Compound & Space group & Functional & abs. cross section per particle volume (small sphere in water, 400–700 nm) [μm²/μm³] & abs. cross section per particle volume (small sphere in water, 700–1350 nm) [μm²/μm³] \\
\hline
AgAu$_{3}$Sc$_{2}$ & P4mm, tetragonal & r2SCAN meta-GGA & 17 & 6.5 \\
AuCuSr$_{2}$ & P2$_{1}$/m, monoclinic & r2SCAN meta-GGA & 34 & 8.7 \\
La6FeBi2 & Fm-3m & r²SCAN+rVV10 & 14 & 7.0 \\
Cu12Ga3Ge & P4/mmm & r2SCAN meta-GGA & 25 & 2.2 \\
hexagonal Co6 Er1 Ge6 & No. 191 & r2SCAN meta-GGA & 12 & 4.8 \\
AgAl$_{8}$Y$_{2}$ & P4/mmm, tetragonal & r2SCAN meta-GGA & 9.2 & 5.4 \\
CuMg$_{2}$Sc & Cmcm, orthorhombic & r2SCAN meta-GGA & 28 & 4.1 \\
AuORb$_{4}$ & Cmcm, orthorhombic & r²SCAN+rVV10 & 8.2 & 22 \\
Au$_{3}$Ba$_{2}$Ge$_{4}$Sn & P$\bar{4}$m2, tetragonal & r2SCAN meta-GGA & 16 & 5.9 \\
La$_{2}$Mo$_{2}$N$_{5}$ & P4/mmm, tetragonal & r2SCAN meta-GGA & 15 & 8.9 \\
Ga$_{3}$IrY & Pm$\bar{3}$m, cubic & r2SCAN meta-GGA & 12 & 5.9 \\
Sr2Al7 & P-3m1 & r2SCAN meta-GGA & 11 & 3.2 \\
Au$_{6}$CuPd & P4/mmm, tetragonal & r2SCAN meta-GGA & 25 & 3.8 \\
Cu$_{2}$Dy$_{2}$In & P4/mbm, tetragonal & r2SCAN meta-GGA & 19 & 5.7 \\
AlSc$_{2}$Zn$_{16}$ & R3m, rhombohedral & r2SCAN meta-GGA & 8.2 & 3.9 \\
HfIrMgNi & F$\bar{4}$3m, cubic & r2SCAN meta-GGA & 20 & 6.7 \\